Calculated properties

Task: estimate the r²SCAN+rVV10 on rev-vdW-DF2 geometries result for an ordered monolayer of the thiol C12H10S (R-SH → RS* + ½ H2, R = biphenyl-4-yl) on unmodified copper (100) (3.94 molecules per nm², 2 per cell) (remark: not checked against measurements; without the metal adatoms that real thiolates bind).
Answer: per-molecule reaction energy ΔE_r (from the uncoated surface and gaseous reactant, ΔE_r < 0 favorable) -2.47 eV